DFT results

Q: What does r2SCAN+rVV10 give for C$_{14}$H$_{15}$FeNO$_{2}$ [P2$_{1}$]?
A: The nearest neighbours (H–O) is 0.99 Å, the nearest neighbours (H–C) is 1.08 Å, the nearest neighbours (N–C) is 1.28 Å, the nearest neighbours (C–O) is 1.35 Å, the nearest neighbours (C–C) is 1.42 Å and the nearest neighbours (Fe–C) is 2.02 Å.

Q: What does r2SCAN+U give for Na$_{2}$CuF$_{4}$ [P2$_{1}$/c]?
A: The site moments (Cu) is 0.80 μB.

Q: What does r2SCAN+U give for CuTaO$_{3}$F [P$\bar{1}$]?
A: The field gradient Vzz (Cu) is -14.3 ×10²¹ V/m², the field gradient's asymmetry (Cu) is 0.10, the quadrupole coupling size (Cu) is 76.1 MHz, the highest NQR line (Cu) is 38.1 MHz, the field gradient Vzz (Ta) is 13.9 ×10²¹ V/m² and the field gradient's asymmetry (Ta) is 0.32.

Q: What does r²SCAN give for V$_{4}$SiSe$_{4}$S$_{4}$ [F$\bar{4}$3m]?
A: The field gradient Vzz (V) is -2.31 ×10²¹ V/m², the field gradient's asymmetry (V) is 0.25, the quadrupole coupling size (V) is 2.91 MHz, the highest NQR line (V) is 0.619 MHz, the field gradient Vzz (Si) is 0.071 ×10²¹ V/m² and the field gradient's asymmetry (Si) is 0.00.

Task: estimate the r²SCAN result for Hf3Ni3PdAs4 [Pm].
Answer: states at the Fermi level 0.12 per eV per atom

Task: estimate the r²SCAN result for Au$_{5}$Ge [Cmmm] (remark: elastically unstable).
Answer: density 16.3 g/cm³

Task: estimate the r2SCAN+U+rVV10 result for KCaTiBr6 [C2/c].
Answer: effective density of valence states at 300 K 2.2e+20 per cm³, distance to the next valence band of its spin 0.00 eV and distance to the valence top of the other spin 1.10 eV

Task: estimate the r²SCAN result for Mn$_{3}$S$_{4}$ [P$\bar{1}$].
Answer: elastic constant (C24) 6.5 GPa, elastic constant (C25) 3.3 GPa, elastic constant (C26) -11.8 GPa, elastic constant (C34) -1.9 GPa, elastic constant (C35) 3.7 GPa and elastic constant (C36) -5.5 GPa